According to r2SCAN, intermetallic CaMgPd (Pnma) has a free-carrier plasma frequency of 4.6 eV, an rms Fermi velocity of 0.67 ×10⁶ m/s, a logarithmic moment ω<sub>ln</sub> of the Eliashberg function of 14 meV, an Allen–Dynes root-mean-square phonon frequency ω<sub>2</sub> of 19 meV, a product λ⟨ω²⟩ of electron-phonon coupling strength and mean-square phonon energy of 64 meV² and a phonon energy ħω where cumulative λ(ω) reaches λ/2 of 15 meV.